Task: estimate the DFT-r2SCAN result for diamond (Fd-3m) with Ga on 1.56% of the C sites (2.8×10²¹ cm⁻³) (periodic array of neutral dopants, at the undoped r2SCAN lattice, no spin-orbit coupling) (remark: not checked against measurements; its carriers are neither clearly free nor bound; the valence band edge is ill-defined).
Answer: theoretical mean energy of the impurity band in the gap (above the valence band edge) 0.23 eV, theoretical bottom of the impurity band in the gap (above the valence band edge) -0.05 eV, theoretical top of the impurity band in the gap (above the valence band edge) 0.67 eV, filling of the impurity band in the gap 77 %, share on Ga of the impurity band in the gap 21 % and share on Ga's neighbors of the impurity band in the gap 29 %

Task: estimate the DFT-r2SCAN result for Cd-substituted BP (F-43m, 1.56% Cd occupancy on the B site, 6.7×10²⁰ cm⁻³) (periodic array of neutral dopants, at the undoped r2SCAN lattice, no spin-orbit coupling) (remark: not checked against measurements; its carriers are neither clearly free nor bound; the valence band edge is ill-defined).
Answer: theoretical mean energy of the impurity band in the gap (above the valence band edge) 0.17 eV, theoretical bottom of the impurity band in the gap (above the valence band edge) -0.02 eV, theoretical top of the impurity band in the gap (above the valence band edge) 0.40 eV, filling of the impurity band in the gap 76 %, share on Cd of the impurity band in the gap 13 % and share on Cd's neighbors of the impurity band in the gap 28 %

Task: estimate the DFT-r2SCAN result for R3m InGaZnO₄ with Pb substituted for 6.25% of the Zn atoms (7.7×10²⁰ cm⁻³) (crystal with Ga and Zn in separate layers, periodic array of neutral dopants, at the undoped r2SCAN lattice, site symmetry m, no spin-orbit coupling) (remark: not checked against measurements).
Answer: theoretical mean energy of the impurity band in the gap (above the valence band edge) 1.22 eV, theoretical bottom of the impurity band in the gap (above the valence band edge) 1.01 eV, theoretical top of the impurity band in the gap (above the valence band edge) 1.26 eV, filling of the impurity band in the gap 100 %, share on Pb of the impurity band in the gap 27 % and share on Pb's neighbors of the impurity band in the gap 51 %

Task: estimate the TASK on r2SCAN geometries result for InGaZnO4 (R3m) with Se on 1.56% of the O sites (7.7×10²⁰ cm⁻³) (crystal with Ga and Zn in separate layers, periodic array of neutral dopants, site beside 1 Ga and 3 Zn, at the undoped r2SCAN lattice, site symmetry 3m, no spin-orbit coupling) (remark: not checked against measurements; another form is close in energy, and other methods may prefer it; the valence band edge is ill-defined).
Answer: theoretical mean energy of the impurity band in the gap (above the valence band edge) 0.31 eV, theoretical bottom of the impurity band in the gap (above the valence band edge) 0.14 eV, theoretical top of the impurity band in the gap (above the valence band edge) 0.43 eV, filling of the impurity band in the gap 100 %, share on Se of the impurity band in the gap 32 % and share on Se's neighbors of the impurity band in the gap 18 %

Q: What does r2SCAN on r2SCAN+rVV10 geometries give for 2H-WS₂:Os (P63/mmc, [Os] = 7.7×10²⁰ cm⁻³, 4.17% of W sites) (bulk layered crystal, periodic array of neutral dopants, at the undoped r2SCAN+rVV10 lattice, site symmetry mm2, no spin-orbit coupling) (remark: not checked against measurements; the valence band edge is ill-defined)?
A: The theoretical mean energy of the impurity band in the gap (above the valence band edge) is 0.35 eV, the theoretical bottom of the impurity band in the gap (above the valence band edge) is 0.22 eV, the theoretical top of the impurity band in the gap (above the valence band edge) is 0.43 eV, the filling of the impurity band in the gap is 100 %, the share on Os of the impurity band in the gap is 25 % and the share on Os's neighbors of the impurity band in the gap is 12 %.

Q: What does DFT-r2SCAN give for GaSb (F-43m) with C on 6.25% of the Ga sites (1.1×10²¹ cm⁻³) (periodic array of neutral dopants, at the undoped r2SCAN+rVV10 lattice, no spin-orbit coupling) (remark: not checked against measurements; its carriers are neither clearly free nor bound)?
A: The theoretical mean energy of the impurity band in the gap (above the valence band edge) is 0.50 eV, the theoretical bottom of the impurity band in the gap (above the valence band edge) is -0.10 eV, the theoretical top of the impurity band in the gap (above the valence band edge) is 0.69 eV, the filling of the impurity band in the gap is 50 %, the share on C of the impurity band in the gap is 13 % and the share on C's neighbors of the impurity band in the gap is 38 %.